Calculated properties

When a (110)-oriented Heusler PrAg₂In surface is calculated with BEEF-vdW, on RPBE's structures, the ΔE_ads of O* (DFT, BEEF-vdW) is -2.06 eV, the adsorption energy ΔE_ads of OOH calculated with the BEEF-vdW functional is 1.95 eV and the oxygen adsorption energy minus OOH adsorption energy calculated with the BEEF-vdW functional is -4.01 eV.

We ran r²SCAN+U with independent particles and HSE06's gap, where absorption reaches 1 per μm on Y₃VO₆ (space group Cmc2₁) (gap: HSE06, wavelength: 589, thickness: 500) and found that its photon energy at which the absorption coefficient reaches 1 μm⁻¹ is 3.13 eV.

We ran RPBE on a (121)-oriented Dy₃Ni₄Si₄ surface (space group Immm) and found that its RPBE molecular adsorption energy of N₂ is -0.32 eV.

We ran r²SCAN on Y₂Co₃Ge₅ (space group Ibam) and found that its mass density is 7.40 g cm⁻³, its energy above the convex hull of competing phases is 0 meV/atom, its cohesive energy of the solid is 4.71 eV atom⁻¹ and its electronic density of states at the Fermi level N(EF) is 0.47 per eV per atom.

We ran r²SCAN+rVV10 on KAs₄O₆(N₃) (space group P6/mmm) and found that its net magnetic moment μ is 0.00 μ_B/atom.

When the (011) surface of K2ZrO3 (space group Pnma) is calculated with r²SCAN, the E_vac − E_VBM is 3.75 eV.

We ran r²SCAN on the (110) surface of KAgBiCl5 (space group C2/c) and found that its E_vac − E_VBM is 6.39 eV.

When calcite-type CoCO₃ is calculated with r²SCAN, the highest magnetic moment on any atom is 2.59 Bohr magnetons, the magnetization is 0.00 T and the energy advantage of parallel spin alignment over the best alternative arrangement is -10 meV per magnetic atom. Experiment gives it a saturation magnetisation of 0.0603 T (in the basal plane, spontaneous weak ferromagnetic moment of canted antiferromagnet, not sublattice saturation).